compound; space group; system; functional; remark; ZPL energy for electron capture by the 0 charge state [eV]; Franck–Condon relaxation energy on electron trapping by the 0 charge state [eV]; average vibrational quantum for electron capture by a centre of charge 0 [meV]; Huang–Rhys factor (lower bound) for electron capture in the 0 charge state; classical NMP barrier (e⁻ capture, initial charge state 0) [eV]; photoluminescence peak energy for radiative recombination of a conduction-band electron with the defect in charge state 0 [eV]
silver bismuth fluoride AgBiF₄; P4/mmm; O_F; r2SCAN with HSE06 band edges; further charges may be stable; 2.11; 1.28; 42; 30.2; 0.14; 0.83